DFT results

Calculations on Ta₂RuNi₅ in Cmmm, No. 65 with DFT (PBEsol) yield a transverse speed of sound in a polycrystal of 3.100 km/s and an elastic Debye temperature of 445.8 K. Calculations on Ir₄Rh₄Zn₄Al₃In in P-42m, No. 111 with MACE-MPA-0 (machine-learned potential) yield a transverse speed of sound in a polycrystal of 2.712 km/s and an elastic Debye temperature of 372.5 K. With MACE-MPA-0 (machine-learned potential), we obtain for Hf₈InGaC₄Te₂ in Imm2, No. 44 a transverse speed of sound in a polycrystal of 2.738 km/s and an elastic Debye temperature of 350.4 K. With MACE-MPA-0 (machine-learned potential), we obtain for Cs₂KNa₃I₆ in Cm, No. 8 a transverse speed of sound in a polycrystal of 1.228 km/s and an elastic Debye temperature of 115.6 K. Calculations on Sr₂Ca₂MgCdP₄ in Cm, No. 8 with PET-OMat-S (machine-learned potential) yield a transverse speed of sound in a polycrystal of 2.936 km/s and an elastic Debye temperature of 330.0 K. Calculations on Cu₁₂Ga₃Ge in Fmm2, No. 42 with PET-OMAD-S (machine-learned potential) yield a transverse speed of sound in a polycrystal of 2.274 km/s and an elastic Debye temperature of 331.6 K. With PET-OMAD-S+D3(BJ) (machine-learned potential), we obtain for Rb₄K₄Ag₄AsP₃ in Cm, No. 8 a transverse speed of sound in a polycrystal of 1.887 km/s and an elastic Debye temperature of 208.4 K. With PET-OMAD-S (machine-learned potential), we obtain for La4Zn4Si3Ge in Imm2 a transverse speed of sound in a polycrystal of 2.797 km/s and an elastic Debye temperature of 330.5 K.